Simulation summary

Compound & Space group & Theory & Energy of formation [eV per atom] \\
\hline
HgZn$_{3}$S$_{2}$Te$_{2}$ & P3m1 & optB88-vdW & -0.47 \\
Sn$_{2}$Hg$_{2}$ZnS$_{5}$ & I-4m2 & MACE-MPA-0 (machine-learned potential) & -0.26 \\
SrAg$_{2}$Zn & R-3m & DFT (r2SCAN) & -0.22 \\
Ga$_{2}$Al$_{2}$NP$_{3}$ & C2 & vdW-DF3-opt2 & -0.56 \\
ZrRh$_{2}$Cu & P4/mmm & RPA@r²SCAN & -0.62 \\
Sc$_{5}$Ga$_{3}$N$_{8}$ & Pmmm & DFT (r2SCAN) & -1.37 \\
CaHfN$_{2}$ & I4$_{1}$/amd & DFT (PBEsol) & -1.67 \\
Zr3TiN4O2 & Amm2 & DFT (LDA) & -2.41 \\